DD-PBE0 gives an O vacancy with one H inside, in amorphous SnZnO (cation ratio Sn:Zn = 1:1) (remark: a learned potential made the glass; not checked against measurements; some of its traps are shallow in r2SCAN, and may ionise in a larger cell) a site-to-site standard deviation of the +1/-1 thermodynamic transition level of 0.36 eV and a transition energy E(+1/-1), standard deviation over sites, after any downhill jump in each charge state of 0.23 eV.
DD-PBE0 gives the Cl dopant at the O site of amorphous Ga-Zn-O with cation ratio Ga:Zn = 5:1 (remark: a learned potential made the glass; not checked against measurements) a site-to-site standard deviation of the +1/-1 thermodynamic transition level of 0.37 eV.